{"formula": "CoPdNi2N", "sg": "No. 123", "xc": "WC", "net magnetic moment μ [Bohr magnetons per atom]": 0.6}